Simulation summary

monoclinic InGaZnO4 [P2/m], Cr_{Ga}, Ga and Zn ordered in rows, charge +1, spin 1, about Cs symmetry, nucleus: O with 1 Cr at 1.81 Å, 1 Ga at 1.95 Å and 1 Zn at 2.06 Å, 1.81 Å from the atom with the most spin, mean of 2 alike | r2SCAN on HSE06 geometries (remark: in a test radical the isotropic part was over 25% off the all-electron value) | ¹⁷O isotropic hyperfine coupling constant -0.15 MHz | ¹⁷O anisotropic hfi parameter (A∥ − a)/2 -5.35 MHz